First-principles data

[PBEsol ΔSCF on r²SCAN+rVV10 geometries] bare Pd(111), C atom (in C6H5CoO; bonded to O and Co, and to Pd of the surface) of the adsorbed product of the step CoCp(CO)2 → Co(C5H5)(CO)* + CO*, coverage 0.95 per nm² (remark: not checked against measurements; may be in another magnetic state; the product may have lower forms): C 1s CLS (ref. C bonded to O and Co in gaseous Co(C5H5)(CO)2, work function of the adsorbate-free surface added) = -1.73 eV
[PBEsol ΔSCF on HSE06 geometries] SiO2 on 4H-SiC(11-20), C atom (bonded to 1 C at 1.58 Å and 3 Si at 1.89 to 1.96 Å; 1.7 Å from the defect's centre; 3.7 Å into the 4H-SiC from the interface) at a Si vacancy (charge -1; spin moment 1 μB; 2.2 Å into the 4H-SiC from the interface) in a stack (remark: atoms' shifts narrowly missed their lab check; one small model of the interface; the mean of any spin-split line; includes a wider rearrangement of the stack; atoms move off their sites): E_B(C 1s, with defect) − E_B(C 1s, same atom without defect) = 0.29 eV
[HSE06 ΔSCF on r²SCAN+rVV10 geometries] (101) face of alpha-cristobalite SiO2 with 2.4 O-bound trimethylsilyl groups and 2.4 OH groups per square nanometre, C atom (in a molecule with no bond to the surface; bonded to N and 3 C; one of 2 alike) of intact adsorbed W(NtBu)2(NMe2)2, at a coverage of 0.61/nm² (remark: not checked against measurements; one of several forms of this termination): core-level C 1s binding-energy shift (relative to C bonded to N and 3 C in gaseous W(NtBu)2(NMe2)2) = -0.58 eV
[RPBE ΔSCF on r²SCAN+rVV10 geometries] Mo(110) surface with a 1/2 ML (2×1) oxygen overlayer in threefold sites, C atom (bonded to H, 2 C and Zr; one of 5 alike) of intact adsorbed ZrCp(NMe2)3, at a coverage of 0.89/nm² (remark: not checked against measurements; at best metastable, as a reacted form is lower; a charge-transfer final state, so the main line may lie higher): core-level C 1s binding-energy shift (relative to C bonded to H, 2 C and Zr in gaseous ZrCp(NMe2)3, after adding the adsorbate-free surface's work function) = 0.01 eV
[r²SCAN ΔSCF on r²SCAN+rVV10 geometries] hydroxyl-terminated α-Al2O3(0001) at a bridging OH coverage of 15.3 nm⁻², C atom (bonded to 2 H, N and C) of intact adsorbed AlH3(NEtMe2), at a coverage of 0.73/nm² (remark: not checked against measurements): core-level C 1s binding-energy shift (relative to C bonded to 2 H, N and C in gaseous AlH3(NEtMe2)) = -1.18 eV, initial-state part of the C 1s shift (relative to C bonded to 2 H, N and C in gaseous AlH3(NEtMe2)) = -0.51 eV, final-state (screening) part of the C 1s shift (relative to C bonded to 2 H, N and C in gaseous AlH3(NEtMe2)) = -0.67 eV
[HSE06 ΔSCF on r²SCAN+rVV10 geometries] hydroxylated monoclinic HfO2(-111), with 2.3 terminal OH, 2.3 bridging OH and 2.3 H2O per nm², C atom (in C5HF6O2; bonded to O and 2 C; one of 2 alike) of reacted hexafluoroacetylacetone (enol) (split into C5HF6O2 (on Hf) and H (on O)), coverage 0.76 per nm² (remark: not checked against measurements; other products may be lower; less sure, as electrons probably drifted into a level that the hole pulls down): core-level C 1s binding-energy shift (relative to C bonded to O and 2 C in gaseous Hhfac, a mean over 2 such atoms) = -1.85 eV
[PBEsol ΔSCF on r²SCAN+rVV10 geometries] amorphous Si3N4 bearing 4.3 NH2 groups and 4.3 NH groups per square nanometer, C atom (in a molecule with no bond to the surface; bonded to N and 2 C) of intact adsorbed aniline, at a coverage of 0.86/nm² (remark: not checked against measurements; one small patch, and a learned potential made the glass; the surface is metastable, as it has a lower form): C 1s BE shift from C bonded to N and 2 C in aniline vapor = -1.49 eV
[r²SCAN ΔSCF on r²SCAN+rVV10 geometries] bare NiSi(010), in the setting Pnma, whose b is the shortest axis, C atom (bonded to H and 2 C, and to Ni of the surface; one of 2 alike) of intact adsorbed pyridine, coverage 0.89 per nm² (remark: not checked against measurements; the thin slab distorts; the surface is metastable, as it has a lower form): core-level C 1s binding-energy shift (relative to C bonded to H and 2 C in gaseous pyridine, a mean over 2 such atoms, after adding the adsorbate-free surface's work function) = -1.61 eV, initial-state part of the C 1s shift (relative to C bonded to H and 2 C in gaseous pyridine, a mean over 2 such atoms, after adding the adsorbate-free surface's work function) = 1.24 eV, final-state (screening) part of the C 1s shift (relative to C bonded to H and 2 C in gaseous pyridine, a mean over 2 such atoms, after adding the adsorbate-free surface's work function) = -2.85 eV